First-principles data

NaSbTe₂ (Fd3̄m) was studied in r2SCAN+rVV10, where its lowest zone-center optical phonon frequency equals 39 cm^-1 and its highest zone-centre phonon wavenumber with the longitudinal-optical (LO) correction equals 171 cm^-1.

Within DFT-r2SCAN, Zn₂As₂O₇ (Fdd2) is found to have a net magnetic moment μ of 0.00 μB/atom.

Within DFT (LDA), a SmRu₂Si₂(1 0 5) slab (I4/mmm) is found to have a work function Φ of 3.96 eV.

BaNi2P4 (P6222) was studied in DFT-r2SCAN, where its mean atomic volume equals 17.5 Å^3/atom.

Within HSE06+D3, MgCd₂ZnGe₄N₈ (P1) is found to have a net magnetic moment μ of 0.00 μB/atom.

Ag24(NO4)(AsO4)7 (I23) was studied in DFT-HSE06, where its theoretical density equals 6.49 g/cm³ and its energy above the convex hull of competing phases equals 30 meV atom⁻¹.

Within the study of doping limits (r2SCAN, against HSE06's band edges), Ga3VO7 (R3m) is found to have a VBM-referenced Fermi energy at the hole-doping limit of 1.91 eV.

Sn(SO₄)F₂ (P4/n) was studied in r2SCAN+rVV10, where its mean atomic volume equals 16.6 Å^3/atom.

Pb₆Sc₇Hf₈N₁₂ (C2/m) was studied in DFT-r2SCAN, where its formation energy per atom equals -1.52 eV per atom.

VMo₂Si (P4₂/mmc) was studied in vdW-DF-cx, where its mean atomic volume equals 13.9 Å^3/atom.

Ce4PdO9 (Fmmm) was studied in DFT-r2SCAN, where its B0 equals 182 GPa.

Within DFT-HSE06, K₂Na₂TlHg₂VS₈ (P2) is found to have a calculated smallest direct gap of 2.30 eV.